Calculated properties

At the r2SCAN level, a Zn atom (bonded to 3 O; to 4 O without the defect; 1.74 Å from the defect) at an O vacancy (charge 0; the missing O was bonded to 1 Ga and 2 Zn; nearest metals Zn at 1.3 Å, Ga at 1.6 Å, Zn at 1.7 Å, Zn at 3.4 Å and Ga at 3.5 Å) in amorphous Ga-Zn oxide (Ga:Zn = 1:2) (remark: not checked against measurements; a learned potential made the glass; with the core hole its sign may differ) shows an initial-state Zn 1s binding energy relative to the average for zinc in the defect-free film of 0.79 eV and an initial-state contribution to the Zn 1s binding energy shift, referenced to the same atom with no defect present of 0.90 eV.